When TiZrOx glass (Ti:Zr = 65:35) is calculated with r2SCAN+rVV10 (remark: a learned potential made the glass), the harmonic heat capacity (500 K) is 0.695 J/(g K) and the harmonic heat capacity (600 K) is 0.721 J/(g K).